With PET-OMat-S (machine-learned potential), we obtain for trigonal AuCu5Sn6 (P-3m1) (remark: without LO-TO splitting) a highest zone-center phonon of 218 cm⁻¹. With PET-MAD-S 1.6+D3(BJ) (machine-learned potential), we obtain for BiSb3SeTe5 (R3m) (remark: without LO-TO splitting) a highest zone-center phonon of 186 cm⁻¹.